* the reaction AlCl2F* → AlClF* + Cl* on Al-terminated Ni2Al3(10-11): RPBE//rev-vdW-DF2 activation energy (E<sub>a</sub>) relative to the adsorbed reactant state 0.45 eV, apparent activation energy relative to the gas-phase reactant -1.47 eV
* Al(C<sub>2</sub>H<sub>5</sub>)<sub>3</sub>* → Al(C<sub>2</sub>H<sub>5</sub>)<sub>2</sub>* + C<sub>2</sub>H<sub>5</sub>* on Al/Al<sub>3</sub>Ta(110) (Al-terminated substrate, 17.2 added Al/nm²), 1.4 nm² cell: rev-vdW-DF2 (remark: this method missed its lab check on clean surfaces' barriers; the surface itself rearranges) activation energy (E<sub>a</sub>) relative to the adsorbed reactant state 0.22 eV, apparent activation energy relative to the gas-phase reactant -0.74 eV
* reaction cyclo[C(C)CHCHCHCH]* → CHCHC(C)CHCH* on Si-terminated HfSi(210) (axes b < c < a): rev-vdW-DF2 (remark: this method missed its lab check) activation energy (E<sub>a</sub>) relative to the adsorbed reactant state 1.36 eV
* Mo(acac)3* → Mo(acac)2* + acac* on Si-precovered Mo(110) (11.4 Si/nm²), 1.75 nm² cell, acac: acetylacetonate: optB88-vdW//rev-vdW-DF2 (remark: the same calculation in rev-vdW-DF2 missed its lab check on clean surfaces' barriers; the barrier may be far too high, as the path may not begin at the reactant's lowest pose; the path may rise further; only an estimate, as no saddle converged) activation energy (E<sub>a</sub>) relative to the adsorbed reactant state 1.12 eV, apparent activation energy relative to the gas-phase reactant -0.66 eV